{"formula": "α-cristobalite SiO2(101) with OSiMe3 and OH coverages of 2.4 and 2.4 nm⁻²", "case": "C atom (in C2H2; bonded to H and C, and to Si of the surface) of reacted C2H2 (turned into C3H5 (with CH3 from the slab, on Si)), surface coverage 0.61 nm⁻²", "xc": "r2SCAN ΔSCF on r2SCAN+rVV10 geometries", "remark": "not checked against measurements; one of several forms of this termination; other products may be lower", "C 1s core-electron binding energy shift (ΔCEBE) from the C with bonded neighbours H and C in C2H2 vapour [eV]": -3.00, "initial-state part of the C 1s BE shift, referenced to C bonded to H and C in gaseous C2H2 [eV]": -1.08, "final-state screening contribution to the C 1s XPS shift with respect to C bonded to H and C in gas-phase C2H2 [eV]": -1.92}
{"formula": "hydroxylated monoclinic HfO2(-111), with 2.3 terminal OH and 2.3 bridging OH per nm²", "case": "C atom (in C9H23HfN3; bonded to 3 H and N; one of 3 alike) of the adsorbed product of the step O-Hf(NEtMe)3* + O → O-Hf(NEtMe)2(NMeCHMe)* + OH (earlier: Hf(NEtMe)4 binds at O-H and loses NEtMe as HNEtMe), coverage 0.76 per nm²", "xc": "HSE06 ΔSCF on r2SCAN+rVV10 geometries", "remark": "not checked against measurements; the product may have lower forms", "carbon 1s core-electron binding-energy shift relative to C bonded to 3 H and N in gaseous Hf(NEtMe)4, averaged over 4 such atoms [eV]": -0.55}